First-principles data

Within HSEsol, CuMg30BSe32 (space group Cm, #8) is found to have a formation enthalpy of -1.31 eV atom⁻¹.
Within r²SCAN, CuAl3Si2O10 (space group Pca21) (no spin) is found to have a formation enthalpy of -2.71 eV atom⁻¹.
BaCu2Si (barium copper silicide) (space group P6_3/mmc, #194) was studied in r²SCAN, where its formation enthalpy equals -0.29 eV atom⁻¹.
KBa2SrRu2O9 (space group P6_3/mmc, #194) was studied in r²SCAN, where its formation enthalpy equals -2.06 eV atom⁻¹.
Within r²SCAN, NdCoSi2 (neodymium cobalt silicide) (space group Cmcm, #63) is found to have a formation enthalpy of -0.71 eV atom⁻¹.
Within r2SCAN+rVV10, Ag2CdGeS4 (space group Pmn21) is found to have a formation enthalpy of -0.43 eV atom⁻¹.
Within r2SCAN+U, AuWSbO6 (space group P4_2/mnm, #136) is found to have a formation enthalpy of -1.54 eV atom⁻¹.
Within r2SCAN+rVV10, cadmium tin arsenide (CdSnAs2) (space group P-4m2, #115) is found to have a formation enthalpy of -0.16 eV atom⁻¹. In the lab, CdSnAs2 (I-42d) shows a formation enthalpy of -60.7 kJ/mol, or -0.157 eV/atom.
Within r²SCAN, monazite-type neodymium arsenate is found to have a formation enthalpy of -2.56 eV atom⁻¹.
Mg3Al4O9 (magnesium aluminum oxide) (space group P-1, #2) was studied in HSE06, where its formation enthalpy equals -3.03 eV atom⁻¹.
LaAlBr6 (space group P4122) was studied in r²SCAN, where its formation enthalpy equals -1.75 eV atom⁻¹.
magnesium cyanamide (MgCN2) (space group R-3m, #166) was studied in r²SCAN, where its formation enthalpy equals -0.75 eV atom⁻¹. As measured, MgCN2 (R-3m) has a formation enthalpy of -61 kcal/mol, or -0.661 eV/atom (298 K).
Within r²SCAN, Mg5Zn3O8 (magnesium zinc oxide) (space group I4/mmm, #139) is found to have a formation enthalpy of -2.44 eV atom⁻¹.
TiSnO4 (titanium tin oxide) (space group Pbcn, #60) was studied in r²SCAN, where its formation enthalpy equals -2.56 eV atom⁻¹.
the Ti-Cu-Al compound Ti5CuAl3 (space group P6_3/mcm, #193) was studied in r²SCAN, where its formation enthalpy equals -0.28 eV atom⁻¹.
Within r²SCAN, BeAl2C2 (space group R3m) is found to have a formation enthalpy of -0.20 eV atom⁻¹.
Mo5InB5 (molybdenum indium boride) (space group I-4m2, #119) was studied in r²SCAN, where its formation enthalpy equals -0.46 eV atom⁻¹.
Within r²SCAN, CsLi4Mg2V3Si12O36 (space group C2, #5) is found to have a formation enthalpy of -2.88 eV atom⁻¹.
Within r²SCAN, LiNiSi (space group P4/nmm) is found to have a formation enthalpy of -0.36 eV atom⁻¹.
Within r²SCAN, the La-Pb-Sn compound La2Pb5Sn3 (space group P4/mmm, #123) is found to have a formation enthalpy of -0.43 eV atom⁻¹.
Within r2SCAN+rVV10, Tl2BaCa6Sn2As2Se7 (space group P-3m1, #164) is found to have a formation enthalpy of -1.61 eV atom⁻¹.
SiH2S (space group Amm2, #38) was studied in r2SCAN+rVV10, where its formation enthalpy equals -0.29 eV atom⁻¹.
Within r²SCAN, BaSnO2 (barium tin oxide) (space group P2_1/c, #14) is found to have a formation enthalpy of -2.20 eV atom⁻¹.
Within r²SCAN, LiZrTaNbC2S2 (space group P63mc) is found to have a formation enthalpy of -1.16 eV atom⁻¹.